DFT results

We ran PET-OMAD-S (machine-learned potential) on a Ga2NP(11-20) slab in P3m1, no. 156 (7.0 Å film) and found that its surface energy is 0.46 J/m². When a Ba2SrPt3Sb3(10-10) slab in R32, no. 155 (9.1 Å film) is calculated with optB88-vdW (remark: doubtful: it includes the strain energy of another functional's geometry), the surface energy is 0.85 J/m². When a LiMg2Sn(010) slab in Cm, no. 8 (6.7 Å film) is calculated with DFT (PBEsol) (remark: doubtful: it includes the strain energy of another functional's geometry), the surface energy is 0.59 J/m². We ran DFT (PBE) on a HfWO4(100) slab in Cmmm, no. 65 (10.2 Å film) and found that its surface energy is 0.97 J/m². When the (11-20) surface of CsInO2 in P63/mmc (5.1 Å film) is calculated with DFT (PBEsol), the surface energy is 0.53 J/m². We ran SevenNet-l3i5 (machine-learned potential) on the (110) surface of MgCdS2 in P4/mmm (8.0 Å film) and found that its surface energy is 0.28 J/m². We ran DFT (LDA) on the (11-20) surface of CdMnSSe in R3m (5.7 Å film) (remark: not the ground state; doubtful: it includes the strain energy of another functional's geometry) and found that its surface energy is 0.83 J/m². When a HgMg3S2Se2(11-20) slab in P3m1, no. 156 (4.1 Å film) is calculated with DFT (PBEsol), the surface energy is 0.26 J/m². When the (10-10) surface of wurtzite GaN in P63mc (11.0 Å film) is calculated with SevenNet-l3i5 (machine-learned potential), the surface energy is 1.53 J/m². We ran DFT (PBE) on an ordered PbS0.6Se0.4(100) slab in Imm2, no. 44 (8.6 Å film) and found that its surface energy is 0.24 J/m². When a Fe2CoPd(001) slab in Cmcm, no. 63 (6.1 Å film) is calculated with EAM (force field), the surface energy is 1.65 J/m². When the (11-20) surface of HCdOCl in P63mc (3.7 Å film) is calculated with MACE-MPA-0 (machine-learned potential) (remark: doubtful), the surface energy is 0.22 J/m². When the (100) surface of ZrMoTe8 in P422 (19.7 Å film) is calculated with PET-OMat-S (machine-learned potential), the surface energy is 0.11 J/m². We ran MACE-MPA-0 (machine-learned potential) on a SrYCoO4(100) slab in I4mm, no. 107 (3.7 Å film) and found that its surface energy is 0.80 J/m². When a Na2ZnHfO4(010) slab in C2/m, no. 12 (7.8 Å film) is calculated with SevenNet-l3i5 (machine-learned potential), the surface energy is 1.37 J/m². When a RhNiAs(100) slab in P4/nmm, no. 129 (3.6 Å film) is calculated with DFT (r2SCAN) (remark: doubtful: it includes the strain energy of another functional's geometry), the surface energy is 1.52 J/m². When an Ag2CuAl2(001) slab in Immm, no. 71 (6.8 Å film) is calculated with revPBE+D3(BJ) (remark: doubtful: it includes the strain energy of another functional's geometry), the surface energy is 2.02 J/m². We ran PET-OMat-S (machine-learned potential) on the (110) surface of CoCuAl in F-43m (3.9 Å film) and found that its surface energy is 1.23 J/m². We ran LAK on a B20 CoSi(001) slab in P2_13, no. 198 (11.0 Å film) (remark: doubtful: it includes the strain energy of another functional's geometry) and found that its surface energy is 1.92 J/m². As measured, Nb (Im-3m) has a mean surface energy of 2.1 J/m² (high temperature, near melting point). When a Nb(110) slab in Im-3m, no. 229 (11.7 Å film) is calculated with DFT (PBEsol) (remark: doubtful: it includes the strain energy of another functional's geometry), the surface energy is 2.44 J/m². We ran DFT (LDA) on a MgWO4(110) slab in I4_1/amd, no. 141 (4.8 Å film) (remark: doubtful: it includes the strain energy of another functional's geometry) and found that its surface energy is 0.81 J/m². Experimentally, HfC (phase not stated) has a mean surface energy of 2.13 J/m² (1723 K, multiphase equilibrium). We ran DFT (PBEsol) on a rock-salt HfC(001) slab in Fm-3m, no. 225 (13.9 Å film) and found that its surface energy is 1.95 J/m². When a RuNiGeSi(010) slab in Pmn2_1, no. 31 (11.0 Å film) is calculated with DFT (r2SCAN), the surface energy is 2.36 J/m². When a pseudobrookite MgTi2O5(001) slab (10.0 Å film) is calculated with DFT (r2SCAN), the surface energy is 1.41 J/m². When an ilmenite-type ZnTiO3(0001) slab (18.4 Å film) is calculated with DFT (PBEsol), the surface energy is 0.62 J/m². When VC (Fm-3m) is measured, the mean surface energy is 1.35 J/m². When a B1 VC(001) slab (10.3 Å film) is calculated with DFT (LDA) (remark: doubtful: it includes the strain energy of another functional's geometry), the surface energy is 1.83 J/m². We ran DFT (r2SCAN) on the (11-20) surface of HfNbCN in R3m (9.6 Å film) (remark: doubtful: it includes the strain energy of another functional's geometry) and found that its surface energy is 2.96 J/m². When a WC-type MoC(11-20) slab (8.7 Å film) is calculated with DFT (PBEsol) (remark: doubtful: it includes the strain energy of another functional's geometry), the surface energy is 3.81 J/m². When an ordered WSi0.5Ge1.5(010) slab in Amm2, no. 38 (9.4 Å film) is calculated with PET-MAD-S 1.6 (machine-learned potential), the surface energy is 1.63 J/m². We ran DFT (PBEsol) on an ordered AlP0.5As0.5(11-20) slab in R3m, no. 160 (5.9 Å film) and found that its surface energy is 0.94 J/m². Experimentally, TiC (Fm-3m) has a mean surface energy of 1.19 J/m² (face). We ran DFT (PBE) on a rock-salt TiC(001) slab (12.9 Å film) and found that its surface energy is 1.62 J/m². We ran PET-OMat-S (machine-learned potential) on an In3PSb2(010) slab in Imm2, no. 44 (20.1 Å film) and found that its surface energy is 0.34 J/m².